1. HfMoN₂ (P-6m2, no. 187), hafnium-site tungsten (W_Hf), 12.5% W: DFT-HSE06 DOS within ~0.4 eV of E_F 0.288 states/eV per atom
2. LaAu₂, (110)-oriented slab, about 8 Å thick, with Pt for the outermost Au: DFT-r2SCAN DOS within ~0.2 eV of E_F 0.546 states/eV per atom
3. CaBiO₂I (I4mm, no. 107), (100) face, 6.0 Å film: DFT-HSE06 calculated band-gap energy 1.40 eV
4. SrCaPd₆Ga (Cm, no. 8): DFT-PBEsol atomic volume 18.1 Å3/atom
5. MgIr₄ (I4/m, no. 87): DFT (LDA) calculated band-gap energy 0.00 eV
6. Sr2CoAuN (P4/mmm), neutral Co vacancy, 30-atom cell, from the pure elements: DFT-r2SCAN (remark: doubtful: the cells may be in different spin or electronic states, so their differences needn't come from the stated change) ΔE_f 0.61 eV
7. MgIn₂As₂, (10-10)-oriented slab, about 10 Å thick (on the ordered crystal's own axes), with Al for the outermost In: DFT-r2SCAN WF 4.85 eV
8. Co₈BC₃ (C2/m, no. 12): MACE-MPA-0 (machine-learned potential) Debye temperature from elastic constants 436.0 K
9. PdCd (P4/mmm), neutral Pd vacancy, 32-atom cell: DFT-PBEsol DOS within ~0.4 eV of E_F 0.294 states/eV per atom
10. Co₄PtNiAl₂ (C2/m, no. 12), aluminum-site tin (Sn_Al), 1 in 8: HSE12 DOS within ~0.4 eV of E_F 0.198 states/eV per atom, spin polarisation in the vicinity of the Fermi level 8.84 %, total magnetization of the cell 34.65 μB, maximum local spin moment 2.294 μB
11. Ti₂AlC MAX phase (P6₃/mmc, no. 194), aluminum-site tungsten (W_Al), 1 in 8: r2SCAN+D3(BJ)-ATM DOS within ~0.4 eV of E_F 0.527 states/eV per atom
12. In₃Ga₄AlN₈ (Pm, no. 6), neutral indium interstitial (Inᵢ), 32-atom cell, from the pure elements: DFT-PBEsol ΔE_f 6.33 eV